First-principles data

Formula, Case, Functional, Remark, Result
amorphous SiO₂ film surface with an areal OH density of 4.1/nm², "reaction O-H* + Hf(NO3)4 → O-Hf(NO3)3* + HNO3 at a full inhibitor layer of bis(dimethylamino)dimethylsilane (bound by SiMe2(NMe2)2 + H* → SiC4H12N* + C2H7N; 2.1 per nm²), less one molecule per cell,, 1.45 nm² supercell, gas pressure 10 Pa", transition-state theory on HSE06-D3(BJ)//r2SCAN+rVV10, not checked against measurements; one patch of a glass that a learned potential made; the reference layer relaxed to a lower form; the slab has a lower form; with estimated vibrations, Arrhenius activation energy of the reaction from the adsorbed state (250 °C) 0.26 eV; log10 of the rate constant of the reaction from the adsorbed state in s⁻¹ (250 °C) 8.6; log10 of the reverse rate constant in s⁻¹ (250 °C) 13.0; log10 of the reaction probability per collision (250 °C) -2.3
a-Si₃N₄ slab terminated by NH₂ (4.3 nm⁻²) and NH (4.3 nm⁻²), "reaction N-H* + Ru(tmm)(CO)3 → N-Ru(CO)3(tmm·H)* (Ru(tmm)(CO)3 = tricarbonyl(trimethylenemethane)ruthenium) at a full inhibitor layer of benzoic acid (bound by PhCOOH + NH2* → C7H5O2* + NH3; 4.3 per nm²), 1.16 nm² supercell, gas pressure 10 Pa", transition-state theory on ωB97M-V//r2SCAN+rVV10, "not checked against measurements; from a constrained structure, not a true saddle; its edge-sharing tetrahedra may be unusually reactive; one patch of a glass that a learned potential made; the slab has a lower form; with estimated vibrations", Arrhenius activation energy of the reaction from the adsorbed state (250 °C) 4.89 eV; log10 of the rate constant of the reaction from the adsorbed state in s⁻¹ (250 °C) -33.9; log10 of the reaction probability per collision (250 °C) -47.1